First-principles data

1. amorphous gallium zinc oxide with an atomic Ga:Zn ratio of 2:1, O atom (neighbours Ga at 1.83 Å (which has 4 O), Ga at 1.88 Å (4 O), Zn at 2.06 Å (4 O); 2.06 Å from the defect) at an O vacancy (charge +2; the missing O was bonded to 3 Ga; nearest metals Ga at 2.1 Å, Ga at 2.1 Å, Ga at 2.6 Å, Ga at 2.8 Å and Zn at 2.9 Å): HSE06 on r2SCAN geometries (remark: such values missed their lab check; a learned potential made the glass) quadrupole coupling C_Q of ¹⁷O 6.45 MHz, field-gradient asymmetry η 0.53
2. amorphous indium zinc oxide with an atomic In:Zn ratio of 5:1, O atom (bonded to 4 In at 2.08 to 2.61 Å), quenched structure 4, no defects: r2SCAN (remark: such values missed their lab check; a learned potential made the glass) quadrupole coupling C_Q of ¹⁷O 3.59 MHz, field-gradient asymmetry η 0.59
3. amorphous In-Ga-Zn oxide (In:Ga:Zn = 3:1:2), O atom (bonded to 1 In and 2 Ga; 3.17 Å from the defect) at an O vacancy holding two H (charge +2; as one H on metal and a hydroxyl; the missing O was bonded to 1 In and 2 Zn; nearest metals Zn at 1.9 Å, Zn at 2.0 Å, In at 2.1 Å, In at 3.3 Å and Ga at 3.4 Å): HSE06 on r2SCAN geometries (remark: such values missed their lab check; a learned potential made the glass) quadrupole coupling C_Q of ¹⁷O 5.43 MHz
4. amorphous multicomponent oxide with In, Ga and Zn cations in a mole ratio of 3:1:1, O atom (bonded to 3 In at 2.06 to 2.17 Å), quenched structure 7, no defects: r2SCAN (remark: such values missed their lab check; a learned potential made the glass) quadrupole coupling C_Q of ¹⁷O 3.04 MHz, field-gradient asymmetry η 0.45
5. amorphous In2O3, O atom (bonded to 3 In; 3.19 Å from the defect) at an O vacancy holding two H (charge +2; as one H on metal and a hydroxyl; the missing O was bonded to 4 In; nearest metals In at 2.1 Å, In at 2.1 Å, In at 2.4 Å, In at 2.6 Å and In at 3.5 Å): r2SCAN (remark: such values missed their lab check; a learned potential made the glass) quadrupole coupling C_Q of ¹⁷O 6.01 MHz, field-gradient asymmetry η 0.23
6. amorphous indium zinc oxide with an atomic In:Zn ratio of 1:2, O atom (bonded to 1 In and 2 Zn; to 1 In and 3 Zn without the defect; 2.81 Å from the defect) at an O vacancy holding one H (charge +1; as H on metal; the missing O was bonded to 1 In and 3 Zn; nearest metals Zn at 1.9 Å, Zn at 2.0 Å, In at 2.3 Å, Zn at 2.6 Å and Zn at 3.4 Å): LAK on r2SCAN geometries (remark: such values missed their lab check; a learned potential made the glass) quadrupole coupling C_Q of ¹⁷O -1.53 MHz
7. amorphous gallium zinc oxide with an atomic Ga:Zn ratio of 5:1, O atom (bonded to 3 Ga at 1.85 to 1.89 Å) (the 2nd highest in coupling of 4 such), quenched structure 8, no defects: r2SCAN (remark: such values missed their lab check; a learned potential made the glass) quadrupole coupling C_Q of ¹⁷O 5.77 MHz, field-gradient asymmetry η 0.32
8. amorphous In-Zn oxide (In:Zn = 1:1), O atom (bonded to 3 In; to 3 In and 1 Zn without the defect; 2.33 Å from the defect) at an O vacancy (charge +2; the missing O was bonded to 4 In; nearest metals In at 1.7 Å, In at 2.5 Å, In at 2.7 Å, In at 2.7 Å and Zn at 3.5 Å): HSE06 on r2SCAN geometries (remark: such values missed their lab check; a learned potential made the glass; the structure isn't a minimum in HSE06) quadrupole coupling C_Q of ¹⁷O 6.14 MHz
9. amorphous In-Ga oxide (In:Ga = 2:1), O atom (bonded to 2 In and 1 Ga at 1.83 to 2.15 Å), defect-free, quenched sample 3: r2SCAN (remark: such values missed their lab check; a learned potential made the glass) quadrupole coupling C_Q of ¹⁷O 3.64 MHz, field-gradient asymmetry η 0.48
10. amorphous multicomponent oxide with In, Ga and Zn cations in a mole ratio of 2:1:2, O atom (bonded to 2 In, 1 Ga and 1 Zn; to 2 In and 1 Zn without the defect; 2.64 Å from the defect) at an O vacancy with one H 2.9 Å away (charge -1; as H on metal; the missing O was bonded to 2 Ga and 1 Zn; the metals nearest to the vacant site are In at 2.1 Å, In at 2.1 Å, Zn at 2.2 Å, Zn at 3.3 Å and Ga at 3.4 Å): HSE06 on r2SCAN geometries (remark: such values missed their lab check; a learned potential made the glass; it may ionize in a larger cell; metals trap two of the electrons, and in HSE06 such forms are almost never as stable as charge +1; includes a lasting rearrangement of the glass) quadrupole coupling C_Q of ¹⁷O -2.34 MHz
11. amorphous In-Ga-Zn oxide (In:Ga:Zn = 2:3:1), O atom (bonded to 2 In and 2 Zn; 2.98 Å from the defect) at interstitial H (charge +1; as a hydroxyl; nearest metals Ga at 2.6 Å, In at 2.7 Å, In at 2.7 Å, Zn at 3.2 Å and Ga at 3.2 Å): r2SCAN (remark: such values missed their lab check; a learned potential made the glass; includes a lasting rearrangement of the glass) quadrupole coupling C_Q of ¹⁷O -1.78 MHz, field-gradient asymmetry η 0.49
12. amorphous indium zinc oxide with an atomic In:Zn ratio of 2:1, O atom (bonded to 3 In and 1 Zn; to 2 In and 1 Zn without the defect; 3.84 Å from the defect) at an O vacancy (charge 0; the missing O was bonded to 4 In; nearest metals In at 1.7 Å, In at 2.4 Å, In at 2.5 Å, In at 2.8 Å and Zn at 3.7 Å): LAK on r2SCAN geometries (remark: such values missed their lab check; a learned potential made the glass; includes a lasting rearrangement of the glass) quadrupole coupling C_Q of ¹⁷O -2.16 MHz
13. amorphous In-Ga oxide (In:Ga = 1:2), O atom (bonded to 1 In and 2 Ga at 1.85 to 2.16 Å) (the lower in coupling of 2 such), defect-free, quenched sample 6: r2SCAN (remark: such values missed their lab check; a learned potential made the glass) quadrupole coupling C_Q of ¹⁷O 3.23 MHz, field-gradient asymmetry η 0.33
14. amorphous multicomponent oxide with In, Ga and Zn cations in a mole ratio of 2:1:3, O atom (bonded to 2 In and 2 Zn at 2.01 to 2.13 Å), quenched structure 7, no defects: r2SCAN (remark: such values missed their lab check; a learned potential made the glass; the sign means little, as η is near 1) quadrupole coupling C_Q of ¹⁷O 0.90 MHz, field-gradient asymmetry η 0.98
15. amorphous multicomponent oxide with In, Ga and Zn cations in a mole ratio of 2:1:1, O atom (bonded to 1 In and 2 Ga at 1.80 to 2.20 Å), quenched structure 8, no defects: HSE06 on r2SCAN geometries (remark: such values missed their lab check; a learned potential made the glass; the sign means little, as η is near 1) quadrupole coupling C_Q of ¹⁷O 4.95 MHz
16. amorphous Ga-Zn oxide (Ga:Zn = 1:1), O atom (bonded to 1 Ga and 3 Zn at 1.91 to 2.17 Å), defect-free, quenched sample 8: HSE06 on r2SCAN geometries (remark: such values missed their lab check; a learned potential made the glass) quadrupole coupling C_Q of ¹⁷O -2.93 MHz
17. amorphous multicomponent oxide with In, Ga and Zn cations in a mole ratio of 3:2:1, O atom (bonded to 1 In, 2 Ga and 1 Zn; 3.59 Å from the defect) at interstitial H (charge +1; as a hydroxyl; nearest metals Ga at 2.4 Å, In at 2.6 Å, Ga at 2.7 Å, Ga at 3.1 Å and Ga at 3.2 Å): r2SCAN (remark: such values missed their lab check; a learned potential made the glass; includes a lasting rearrangement of the glass; the sign means little, as η is near 1) quadrupole coupling C_Q of ¹⁷O 3.29 MHz, field-gradient asymmetry η 0.92
18. amorphous multicomponent oxide with In, Ga and Zn cations in a mole ratio of 1:4:1, O atom (bonded to 1 In, 1 Ga and 2 Zn at 1.91 to 2.11 Å), quenched structure 7, no defects: HSE06 on r2SCAN geometries (remark: such values missed their lab check; a learned potential made the glass) quadrupole coupling C_Q of ¹⁷O -2.04 MHz
19. amorphous In-Ga-Zn oxide (In:Ga:Zn = 1:2:1), O atom (bonded to 2 In and 1 Zn at 1.97 to 2.12 Å), defect-free, quenched sample 7: r2SCAN (remark: such values missed their lab check; a learned potential made the glass) quadrupole coupling C_Q of ¹⁷O -3.75 MHz, field-gradient asymmetry η 0.82
20. amorphous multicomponent oxide with In, Ga and Zn cations in a mole ratio of 1:3:2, O atom (bonded to 2 In and 2 Zn; 2.60 Å from the defect) at interstitial H (charge +1; as a hydroxyl; nearest metals Ga at 2.4 Å, In at 2.5 Å, In at 2.5 Å, Zn at 2.7 Å and Ga at 2.9 Å): LAK on r2SCAN geometries (remark: such values missed their lab check; a learned potential made the glass) quadrupole coupling C_Q of ¹⁷O 2.02 MHz
21. amorphous Ga2O3, O atom (bonded to 3 Ga; 3.67 Å from the defect) at interstitial H (charge -1; as H on metal; nearest metals Ga at 1.7 Å, Ga at 1.8 Å, Ga at 2.6 Å, Ga at 2.9 Å and Ga at 3.2 Å): HSE06 on r2SCAN geometries (remark: such values missed their lab check; a learned potential made the glass; usually not the lowest form at this charge) quadrupole coupling C_Q of ¹⁷O 5.43 MHz
22. amorphous In-Ga oxide (In:Ga = 1:1), O atom (bonded to 2 In and 1 Ga; 3.52 Å from the defect) at interstitial H (charge -1; as a hydroxyl; nearest metals Ga at 2.6 Å, In at 2.7 Å, In at 2.9 Å, In at 2.9 Å and Ga at 2.9 Å): r2SCAN (remark: such values missed their lab check; a learned potential made the glass; metals trap two of the electrons, and in HSE06 such forms are almost never as stable as charge +1) quadrupole coupling C_Q of ¹⁷O 5.16 MHz, field-gradient asymmetry η 0.47
23. amorphous gallium zinc oxide with an atomic Ga:Zn ratio of 1:5, O atom (bonded to 4 Zn; 2.69 Å from the defect) at interstitial H (charge -1; as a hydroxyl; nearest metals Zn at 2.4 Å, Zn at 2.6 Å, Zn at 2.7 Å, Zn at 2.7 Å and Zn at 2.7 Å): r2SCAN (remark: such values missed their lab check; a learned potential made the glass; metals trap two of the electrons, and in HSE06 such forms are almost never as stable as charge +1; includes a lasting rearrangement of the glass) quadrupole coupling C_Q of ¹⁷O 3.37 MHz, field-gradient asymmetry η 0.56
24. amorphous indium gallium oxide with an atomic In:Ga ratio of 1:5, O atom (bonded to 1 In and 2 Ga; 2.40 Å from the defect) at an O vacancy holding one H (charge -1; as H on metal; the missing O was bonded to 1 In and 2 Ga; nearest metals Ga at 1.6 Å, In at 1.7 Å, Ga at 2.2 Å, Ga at 3.3 Å and In at 3.4 Å): HSE06 on r2SCAN geometries (remark: such values missed their lab check; a learned potential made the glass; metals trap two of the electrons, and in HSE06 such forms are almost never as stable as charge +1; includes a lasting rearrangement of the glass) quadrupole coupling C_Q of ¹⁷O 6.17 MHz